First-principles data

We ran PBE on a neutral missing In atom (next to 3 N and 1 P) in rhombohedral In₂NP in No. 160 (simulation box of 28 atoms) and found that its mean outward relaxation of the nearest neighbours around the defect is 0.307 angstrom and its maximum host-atom displacement Δr_max is 0.510 angstrom.